Q: What does HSE06 + spin-orbit coupling give for GeIr<sub>2</sub>Se<sub>5</sub> in P2/m?
A: The intrinsic Seebeck coefficient at 600 K is -306 μV K⁻¹.

Task: estimate the HSE06 + spin-orbit coupling result for Cu<sub>2</sub>O (red copper oxide) in P2<sub>1</sub>/m.
Answer: intrinsic Seebeck coefficient at room temperature -380 μV K⁻¹, intrinsic Seebeck coefficient at 600 K -215 μV K⁻¹ and intrinsic Seebeck coefficient at 900 K -158 μV K⁻¹

Q: What does HSE06 + spin-orbit coupling give for V<sub>2</sub>MoO<sub>8</sub> in C2/m?
A: The Seebeck coefficient along the most conductive principal axis at 600 K without doping is -489 μV K⁻¹, the Seebeck coefficient along the most conductive principal axis at 900 K without doping is -313 μV K⁻¹, the intrinsic thermopower along the second most conductive direction at 600 K is -663 μV K⁻¹, the intrinsic thermopower along the second most conductive direction at 900 K is -442 μV K⁻¹, the thermopower S at 600 K (undoped, direction of third-highest electrical conductivity) is 1049 μV K⁻¹ and the thermopower S at 900 K (undoped, direction of third-highest electrical conductivity) is 838 μV K⁻¹.

Task: estimate the HSE06 + spin-orbit coupling result for Ba<sub>5</sub>In<sub>4</sub>Te<sub>4</sub>S<sub>7</sub> in Imm2.
Answer: intrinsic Seebeck coefficient along the a axis at 900 K -964 μV K⁻¹, intrinsic b-axis thermopower at 900 K -1154 μV K⁻¹ and S<sub>c</sub> (undoped, 900 K) 156 μV K⁻¹

Task: estimate the r2SCAN + spin-orbit coupling result for BiCdSe<sub>2</sub>I in C2/m (remark: The undoped crystal's own electrons and holes change the coefficient by 10 μV/K or more up to 10¹⁸ per cm³ at 900 K, and the second set's often at heavier doping and lower temperature too. Those values hang on the gap, and on giving electrons and holes the same relaxation time. r2SCAN usually makes a gap too narrow. HSE06 gives these bands a gap of 1.58 eV).
Answer: intrinsic thermopower along the second most conductive direction at 600 K 494 μV K⁻¹ and thermopower S at 600 K (undoped, direction of third-highest electrical conductivity) 226 μV K⁻¹

Task: estimate the HSE06 + spin-orbit coupling result for SrCa2Te3 in P-3m1.
Answer: intrinsic Seebeck coefficient along the a axis at 900 K -293 μV K⁻¹ and S<sub>c</sub> (undoped, 900 K) -295 μV K⁻¹

Q: What does HSE06 + spin-orbit coupling give for AgPdRhO<sub>4</sub> in Imma?
A: The intrinsic Seebeck coefficient along the a axis at 600 K is -888 μV K⁻¹, the intrinsic Seebeck coefficient along the a axis at 900 K is -605 μV K⁻¹, the intrinsic b-axis thermopower at 600 K is -610 μV K⁻¹, the intrinsic b-axis thermopower at 900 K is -378 μV K⁻¹, the S<sub>c</sub> (undoped, 600 K) is -404 μV K⁻¹ and the S<sub>c</sub> (undoped, 900 K) is -254 μV K⁻¹.

Q: What does r2SCAN + spin-orbit coupling give for ordered BaTe<sub>0.5</sub>Se<sub>2.5</sub> in Cm (remark: The undoped crystal's own electrons and holes change the coefficient by 10 μV/K or more up to 10¹⁸ per cm³ at 600 K and up to 10¹⁹ at 900 K, and the second set's often at heavier doping and lower temperature too. Those values, of which some even have their sign reversed, hang on the gap, and on giving electrons and holes the same relaxation time. r2SCAN usually makes a gap too narrow. HSE06 gives these bands a gap of 0.99 eV)?
A: The Seebeck coefficient along the most conductive principal axis at room temperature without doping is 32 μV K⁻¹ and the intrinsic thermopower along the second most conductive direction at room temperature is 51 μV K⁻¹.